Task: estimate the r²SCAN result for W2MnFe5B2 (space group P4/mbm).
Answer: n(B 2p) per atom summed over filled states 2.8 and mean energy of the filled boron 2p states measured from the Fermi level -4.69 eV